Computed values

hexagonal HfZn3 (P63/mmc)
functional: r2SCAN+rVV10
middle principal plasma frequency normalised by the highest: 1
integrated solar absorptance A_sol of an optically flat surface: 42 %
visible light transmittance of a film 10 nm thick: 25 %
plasmonic FOM (−Re ε/Im ε) at 633 nm: 0.14
reflectance R at λ = 633 nm: 57 %
reflectance difference between polarizations at 633 nm: 15 points

tetragonal HoCo2Si2 (I4/mmm)
functional: r2SCAN+rVV10
middle principal plasma frequency normalised by the highest: 0.68
integrated solar absorptance A_sol of an optically flat surface: 45 %
visible light transmittance of a film 10 nm thick: 38 %
plasmonic FOM (−Re ε/Im ε) at 633 nm: 0.20
reflectance R at λ = 633 nm: 50 %
reflectance difference between polarizations at 633 nm: 26 points

Nb2CP MAX phase
functional: r2SCAN
middle principal plasma frequency normalised by the highest: 0.93
integrated solar absorptance A_sol of an optically flat surface: 42 %
visible light transmittance of a film 200 nm thick: 0.00 %
plasmonic FOM (−Re ε/Im ε) at 555 nm: 0.00
reflectance R at λ = 555 nm: 49 %
reflectance difference between polarizations at 555 nm: 12 points

Nb5Ge3 (I4/mcm)
functional: r2SCAN
middle principal plasma frequency normalised by the highest: 1
integrated solar absorptance A_sol of an optically flat surface: 43 %
visible light transmittance of a film 10 nm thick: 20 %
plasmonic FOM (−Re ε/Im ε) at 250 nm: 0.09
reflectance R at λ = 250 nm: 47 %
reflectance difference between polarizations at 250 nm: 1 points

rhombohedral Hf2CuAl3 (R-3m)
functional: r2SCAN
middle principal plasma frequency normalised by the highest: 0.99
integrated solar absorptance A_sol of an optically flat surface: 45 %
visible light transmittance of a film 10 nm thick: 23 %
plasmonic FOM (−Re ε/Im ε) at 633 nm: 0.00
reflectance R at λ = 633 nm: 48 %
reflectance difference between polarizations at 633 nm: 4 points

Sc3Ge4 (Cmcm)
functional: r2SCAN
middle principal plasma frequency normalised by the highest: 0.93
integrated solar absorptance A_sol of an optically flat surface: 45 %
visible light transmittance of a film 10 nm thick: 23 %
plasmonic FOM (−Re ε/Im ε) at 633 nm: 0.00
reflectance R at λ = 633 nm: 53 %
reflectance difference between polarizations at 633 nm: 9 points

Heusler ScNi2Sn
functional: r2SCAN+rVV10
middle principal plasma frequency normalised by the highest: 1
integrated solar absorptance A_sol of an optically flat surface: 49 %
visible light transmittance of a film 200 nm thick: 0.00 %
plasmonic FOM (−Re ε/Im ε) at 555 nm: 0.04
reflectance R at λ = 555 nm: 43 %
reflectance difference between polarizations at 555 nm: 0 points

tetragonal SrCu2Sb2 (P4/nmm)
functional: r2SCAN
middle principal plasma frequency normalised by the highest: 1
integrated solar absorptance A_sol of an optically flat surface: 49 %
visible light transmittance of a film 10 nm thick: 34 %
plasmonic FOM (−Re ε/Im ε) at 633 nm: 0.00
reflectance R at λ = 633 nm: 31 %
reflectance difference between polarizations at 633 nm: 17 points

orthorhombic PrPdGeSi (Cmcm)
functional: r2SCAN
middle principal plasma frequency normalised by the highest: 0.96
integrated solar absorptance A_sol of an optically flat surface: 42 %
visible light transmittance of a film 10 nm thick: 28 %
plasmonic FOM (−Re ε/Im ε) at 633 nm: 0.03
reflectance R at λ = 633 nm: 52 %
reflectance difference between polarizations at 633 nm: 15 points

tetragonal ordered In0.5Ga0.5Bi (I-42d)
functional: r2SCAN+rVV10
remark: only rough, in a semimetal
middle principal plasma frequency normalised by the highest: 1

tetragonal HfTiIr (I4mm)
functional: r2SCAN
middle principal plasma frequency normalised by the highest: 1
integrated solar absorptance A_sol of an optically flat surface: 42 %
visible light transmittance of a film 200 nm thick: 0.00 %
plasmonic FOM (−Re ε/Im ε) at 555 nm: 0.00
reflectance R at λ = 555 nm: 59 %
reflectance difference between polarizations at 555 nm: 3 points

hexagonal HfWSi (P-62m)
functional: r2SCAN
middle principal plasma frequency normalised by the highest: 0.59
integrated solar absorptance A_sol of an optically flat surface: 49 %
visible light transmittance of a film 200 nm thick: 0.00 %
plasmonic FOM (−Re ε/Im ε) at 555 nm: 0.00
reflectance R at λ = 555 nm: 47 %
reflectance difference between polarizations at 555 nm: 6 points

tetragonal Ta4Tc (I4/m)
functional: r2SCAN
middle principal plasma frequency normalised by the highest: 0.76
integrated solar absorptance A_sol of an optically flat surface: 38 %
visible light transmittance of a film 200 nm thick: 0.00 %
plasmonic FOM (−Re ε/Im ε) at 555 nm: 0.00
reflectance R at λ = 555 nm: 53 %
reflectance difference between polarizations at 555 nm: 2 points

monoclinic SrCaPt (P21/c)
functional: r2SCAN
middle principal plasma frequency normalised by the highest: 0.86
integrated solar absorptance A_sol of an optically flat surface: 45 %
visible light transmittance of a film 10 nm thick: 49 %
plasmonic FOM (−Re ε/Im ε) at 633 nm: 0.55
reflectance R at λ = 633 nm: 55 %
reflectance difference between polarizations at 633 nm: 8 points

YGe3 (Cmcm)
functional: r2SCAN
middle principal plasma frequency normalised by the highest: 0.96
integrated solar absorptance A_sol of an optically flat surface: 35 %
visible light transmittance of a film 10 nm thick: 26.1 %
plasmonic FOM (−Re ε/Im ε) at 555 nm: 0.38
reflectance R at λ = 555 nm: 63 %
reflectance difference between polarizations at 555 nm: 28 points

cubic NpBi3 (Pm-3m)
functional: r2SCAN
middle principal plasma frequency normalised by the highest: 0.99
integrated solar absorptance A_sol of an optically flat surface: 33 %
visible light transmittance of a film 10 nm thick: 15 %
plasmonic FOM (−Re ε/Im ε) at 633 nm: 0.34
reflectance R at λ = 633 nm: 68 %
reflectance difference between polarizations at 633 nm: 3 points

orthorhombic Y2AuSn (Amm2)
functional: r2SCAN
middle principal plasma frequency normalised by the highest: 0.54
integrated solar absorptance A_sol of an optically flat surface: 50 %
visible light transmittance of a film 200 nm thick: 0.00 %
plasmonic FOM (−Re ε/Im ε) at 555 nm: 0.02
reflectance R at λ = 555 nm: 48 %
reflectance difference between polarizations at 555 nm: 15 points

A15 Mo3Si (Pm-3n)
functional: r2SCAN
middle principal plasma frequency normalised by the highest: 1
integrated solar absorptance A_sol of an optically flat surface: 37 %
visible light transmittance of a film 10 nm thick: 13 %
plasmonic FOM (−Re ε/Im ε) at 633 nm: 0.00
reflectance R at λ = 633 nm: 59 %
reflectance difference between polarizations at 633 nm: 0 points

Ca2NiPd2 (Immm)
functional: r2SCAN
middle principal plasma frequency normalised by the highest: 0.95
integrated solar absorptance A_sol of an optically flat surface: 45 %
visible light transmittance of a film 10 nm thick: 34 %
plasmonic FOM (−Re ε/Im ε) at 633 nm: 0.26
reflectance R at λ = 633 nm: 53 %
reflectance difference between polarizations at 633 nm: 33 points

La4SnBi2 (I-42d)
functional: r2SCAN+rVV10
middle principal plasma frequency normalised by the highest: 1
integrated solar absorptance A_sol of an optically flat surface: 57 %
visible light transmittance of a film 200 nm thick: 0.00 %
plasmonic FOM (−Re ε/Im ε) at 555 nm: 0.00
reflectance R at λ = 555 nm: 38 %
reflectance difference between polarizations at 555 nm: 3 points

κ-Hf9W4Co
functional: r2SCAN
middle principal plasma frequency normalised by the highest: 0.66
integrated solar absorptance A_sol of an optically flat surface: 40 %
visible light transmittance of a film 200 nm thick: 0.00 %
plasmonic FOM (−Re ε/Im ε) at 555 nm: 0.00
reflectance R at λ = 555 nm: 54 %
reflectance difference between polarizations at 555 nm: 3 points

α′-FeCo
functional: r2SCAN
middle principal plasma frequency normalised by the highest: 1
integrated solar absorptance A_sol of an optically flat surface: 38 %
visible light transmittance of a film 10 nm thick: 26 %
plasmonic FOM (−Re ε/Im ε) at 633 nm: 0.02
reflectance R at λ = 633 nm: 53 %
reflectance difference between polarizations at 633 nm: 0 points

orthorhombic PrGeSi (Imma)
functional: r2SCAN
middle principal plasma frequency normalised by the highest: 0.81
integrated solar absorptance A_sol of an optically flat surface: 36 %
visible light transmittance of a film 10 nm thick: 24 %
plasmonic FOM (−Re ε/Im ε) at 633 nm: 0.40
reflectance R at λ = 633 nm: 62 %
reflectance difference between polarizations at 633 nm: 16 points

cubic ordered InSb0.25As0.75 (P-43m)
functional: r2SCAN+rVV10
remark: only rough, in a semimetal
middle principal plasma frequency normalised by the highest: 1